Computed values

At the hybrid DFT (HSE06) level, the F_O–F_i center in indium gallium zinc oxide (P2/m) (with an ordered cation distribution, O site with local environment 2 Ga + 2 Zn, mean neighbour distance 1.99 Å, net spin moment 2 μB when the charge is +2 and 1 μB when it is +1, in a metastable geometry when it is +1) (remark: from an extrapolated curve; such barriers missed their lab check, and real ones can be far lower) shows an Eb,n (classical, CC diagram, q = +2 before capture) of 0.59 eV, an activation barrier for capture of an electron at charge +2, Marcus model of 0.64 eV, an Eb,p (classical, CC diagram, q = +1 before capture) of 0.22 eV and a nonradiative hole capture barrier in the Marcus approximation, charge state +1 before capture of 0.22 eV.
According to HISS, S_O in beta-gallia (at the O site with 3 Ga neighbors (average distance 1.91 Å), spin moment 0 μB in the +2 charge state and 1 μB in the +1 charge state) (remark: a lower electronic state was found; one charge is never the lowest (negative U); one vibration describes it poorly; the host also self-traps holes; such barriers missed their lab check, and real ones can be far lower) has an Eb,p (classical, CC diagram, q = +1 before capture) of 0.19 eV.
According to hybrid DFT (HSE06), the Ti_Hf–N_i center in baddeleyite-type hafnium dioxide (net magnetization 0 μB (q = -1), 1 μB (q = -2), metastable geometry for q = -1) (remark: one charge is never the lowest (negative U); such barriers missed their lab check, and real ones can be far lower) has an Eb,n (classical, CC diagram, q = -1 before capture) of 0.14 eV and an activation barrier for capture of an electron at charge -1, Marcus model of 0.15 eV.
According to DFT (r2SCAN), Os on Ti's site in rutile TiO2 (P42/mnm) (net spin 2 μB at charge 0 and 1 μB at charge -1) (remark: depends on the cell's size; from an extrapolated curve; such barriers missed their lab check, and real ones can be far lower) has an Eb,n (classical, CC diagram, q = 0 before capture) of 0.02 eV and an activation barrier for capture of an electron at charge 0, Marcus model of 0.03 eV.
At the DD-r²SCAN level, O_i in C-type yttrium(III) oxide (net magnetization 0 μB (q = +2), 1 μB (q = +1)) (remark: the carrier changes its orbital on the way; one vibration describes it poorly; the host also self-traps holes; such barriers missed their lab check, and real ones can be far lower) shows an Eb,p (classical, CC diagram, q = +1 before capture) of 1.33 eV.
According to hybrid DFT (HSE06), W_Si in 3C-carborundum (net magnetization 1 μB (q = +1), 2 μB (q = 0)) (remark: such barriers missed their lab check, and real ones can be far lower) has an Eb,n (classical, CC diagram, q = +1 before capture) of 0.02 eV, an activation barrier for capture of an electron at charge +1, Marcus model of 0.02 eV and a nonradiative hole capture barrier in the Marcus approximation, charge state 0 before capture of 1.71 eV.
At the hybrid DFT (HSE06) level, the Al_Si–Zn_Si center in elemental silicon (net magnetization 1 μB (q = 0), 0 μB (q = -1)) (remark: from an extrapolated curve; such barriers missed their lab check, and real ones can be far lower) shows an Eb,n (classical, CC diagram, q = 0 before capture) of 1.50 eV.
According to hybrid DFT (HSE06), S on As's site next to a vacancy of Ga in zinc-blende GaAs (F-43m) (net spin 2 μB at charge 0 and 1 μB at charge -1) (remark: the spin is unsure; from an extrapolated curve; such barriers missed their lab check, and real ones can be far lower) has an Eb,n (classical, CC diagram, q = 0 before capture) of 1.62 eV, an activation barrier for capture of an electron at charge 0, Marcus model of 1.58 eV, an Eb,p (classical, CC diagram, q = -1 before capture) of 0.01 eV and a nonradiative hole capture barrier in the Marcus approximation, charge state -1 before capture of 0.00 eV.
According to hybrid DFT (HSE06), Mo_i in corundum (aluminium oxide) (net magnetization 3 μB (q = +3), 2 μB (q = +2)) (remark: the same atoms are lower as another defect; such barriers missed their lab check, and real ones can be far lower) has an Eb,p (classical, CC diagram, q = +2 before capture) of 0.50 eV and a nonradiative hole capture barrier in the Marcus approximation, charge state +2 before capture of 0.43 eV.
At the HISS level, the Mg_Si–H_i center in beta-trisilicon tetranitride (net magnetization 1 μB (q = 0), 0 μB (q = -1), metastable geometry for q = 0) (remark: from an extrapolated curve; such barriers missed their lab check, and real ones can be far lower) shows an Eb,p (classical, CC diagram, q = -1 before capture) of 0.00 eV and a nonradiative hole capture barrier in the Marcus approximation, charge state -1 before capture of 0.00 eV.
At the hybrid DFT (HSE06) level, the F_N–Mn_Ga center in gallium mononitride (net magnetization 4 μB (q = +2), 5 μB (q = +1)) (remark: from an extrapolated curve; such barriers missed their lab check, and real ones can be far lower) shows an Eb,n (classical, CC diagram, q = +2 before capture) of 0.93 eV.
According to DD-r²SCAN, Ge_P in gallium monophosphide (net magnetization 1 μB (q = 0), 0 μB (q = -1)) (remark: from an extrapolated curve; such barriers missed their lab check, and real ones can be far lower) has an Eb,n (classical, CC diagram, q = 0 before capture) of 2.48 eV, an Eb,p (classical, CC diagram, q = -1 before capture) of 0.09 eV and a nonradiative hole capture barrier in the Marcus approximation, charge state -1 before capture of 0.05 eV.
At the DD-r²SCAN level, Ag on Hf's site in HfZrO4 (Pc) (net spin 2 μB at charge +1 and 1 μB at charge 0, in a metastable form at charge 0) (remark: the same atoms are lower as another defect; the carrier changes its orbital on the way; the host also self-traps holes; from an extrapolated curve; such barriers missed their lab check, and real ones can be far lower) shows an Eb,p (classical, CC diagram, q = 0 before capture) of 0.00 eV.
According to hybrid DFT (HSE06), Pt on In's site in zinc-blende InP (F-43m) (net spin 3 μB at charge 0 and 2 μB at charge -1) (remark: the spin is unsure; from an extrapolated curve; such barriers missed their lab check, and real ones can be far lower) has an Eb,n (classical, CC diagram, q = 0 before capture) of 0.24 eV and an Eb,p (classical, CC diagram, q = -1 before capture) of 0.44 eV.
According to DFT (r2SCAN), the Zr_Si–v_Si center in alpha-quartz silicon(IV) oxide (net magnetization 1 μB (q = +1), 0 μB (q = 0)) (remark: from an extrapolated curve; such barriers missed their lab check, and real ones can be far lower) has an Eb,p (classical, CC diagram, q = 0 before capture) of 0.17 eV and a nonradiative hole capture barrier in the Marcus approximation, charge state 0 before capture of 0.21 eV.
At the DD-r²SCAN level, the v_Zn–H_i center in zinc monoxide (net magnetization 1 μB (q = 0), 0 μB (q = -1)) (remark: the carrier changes its orbital on the way; such barriers missed their lab check, and real ones can be far lower) shows an Eb,n (classical, CC diagram, q = 0 before capture) of 0.31 eV, an activation barrier for capture of an electron at charge 0, Marcus model of 0.51 eV and a nonradiative hole capture barrier in the Marcus approximation, charge state -1 before capture of 0.03 eV.